First-principles data

monoclinic ordered La3PSe1.5S0.5 [C2/m]; r2SCAN+rVV10; imaginary part of the dielectric constant due to interband transitions at 0.5 eV: 28; imaginary part of the dielectric constant due to interband transitions at 0.75 eV: 11; imaginary part of the dielectric constant due to interband transitions at 1 eV: 3.5; imaginary part of the dielectric constant due to interband transitions at 1.25 eV: 1.8; imaginary part of the dielectric constant due to interband transitions at 1.5 eV: 1.1; imaginary part of the dielectric constant due to interband transitions at 2 eV: 1.2